1. Ag in Fm-3m: LAK electronic DOS in a window of about ±0.2 eV centered on the Fermi energy 0.275 states/eV per atom, average Fermi velocity 14.41 10⁵ m/s, unscreened plasma energy averaged over polarisation directions 8.984 eV, orientation-averaged ρλ product 9.026 10⁻¹⁶ Ω m²; vs experimental value: plasma energy = 9.02 eV (Drude fit to optical data)
2. CHf2Sn MAX phase: PET-OMat-S (machine-learned potential) average volume per atom 17.5 Å³ per atom
3. ordered Hg0.2Cd0.8S0.2Te0.8 in R3m, (0001) in-plane biaxial strain of +0.8%: Stillinger-Weber (force field) elastic strain energy 1.098 meV/atom, mean in-plane stress (negative in compression) 0.681 GPa
4. CrMn2Si in Fm-3m, with the lattice vectors of WMn2Si: mBEEF (remark: doubtful) total magnetic moment per atom 0.64 μ_B/atom